Calculated properties

intermetallic ZrPtIn (F-43m, cubic), V_In (q = 0) center, 24-atom cell, from the pure elements
functional: r2SCAN+SOC
defect formation energy: 2.7 eV

AuNi5Se8 (gold nickel selenide) (F-43m, cubic), V_Se (q = 0) center (next to 1 Au and 3 Ni), 28-atom cell, from the pure elements
functional: HSE06
remark: doubtful: it includes the strain energy of another functional's geometry
defect formation energy: 0.5 eV

trimanganese silicide (Pmmn, orthorhombic)
functional: PBEsol
remark: doubtful
isotropic aggregate V_P: 6.023 km/s
polycrystalline transverse sound velocity: 2.993 km/s
Debye temperature from elastic wave velocities: 451.1 K

ReCs2FBr5(100) (I4mm, tetragonal), 14.9 Å film
functional: optPBE-vdW
remark: not the ground state
EA: 4.8 eV